DFT results

cubic platinum dialuminide (space group Fm-3m), I bound to the Pt vacancy
functional: r²SCAN+rVV10 on rescaled r²SCAN geometries
remark: not checked against measurements; the lowest interstitial has a host atom off its site, which may take a high barrier to reach; in the undisturbed crystal it would dissolve less, bind to vacancies much more strongly and perhaps move faster
log10 of the vacancy-to-host-atom ratio at which half of the iodine is trapped at 100 °C: -35.9
log10 of the vacancy-to-host-atom ratio at which half of the iodine is trapped at 400 °C: -19.7
log10 of the vacancy-to-host-atom ratio at which half of the iodine is trapped at 800 °C: -12.3

cubic ruthenium monosilicide (space group Pm-3m), I bound to the Ru vacancy
functional: RPBE on rescaled r²SCAN geometries
remark: not checked against measurements; the small cell strains the interstitial, raising its energy
log10 of the vacancy-to-host-atom ratio at which half of the iodine is trapped at 100 °C: -64.0
log10 of the vacancy-to-host-atom ratio at which half of the iodine is trapped at 400 °C: -35.2
log10 of the vacancy-to-host-atom ratio at which half of the iodine is trapped at 800 °C: -21.8

trigonal Ni2Al3 (space group P-3m1), I bound to the Ni vacancy
functional: RPBE on rescaled r²SCAN geometries
remark: not checked against measurements; the lowest interstitial has a host atom off its site, which may take a high barrier to reach; in the undisturbed crystal it would dissolve less, bind to vacancies much more strongly and perhaps move faster
log10 of the vacancy-to-host-atom ratio at which half of the iodine is trapped at 100 °C: -16.8
log10 of the vacancy-to-host-atom ratio at which half of the iodine is trapped at 400 °C: -9.2
log10 of the vacancy-to-host-atom ratio at which half of the iodine is trapped at 800 °C: -5.7

cubic IrAl (space group Pm-3m), I bound to the Al vacancy
functional: PBEsol on rescaled r²SCAN geometries
remark: not checked against measurements; the real crystal is probably full of vacancies, unlike this ideal one; the small cell strains the interstitial, raising its energy
log10 of the vacancy-to-host-atom ratio at which half of the iodine is trapped at 100 °C: -99.8
log10 of the vacancy-to-host-atom ratio at which half of the iodine is trapped at 400 °C: -55.2
log10 of the vacancy-to-host-atom ratio at which half of the iodine is trapped at 800 °C: -34.5